Computed values

compound & space group & theory & formation energy per atom [eV atom⁻¹] \\
\hline
Zn2Ag2LaBa & P-3m1 & hybrid DFT (HSE06) & -0.3 \\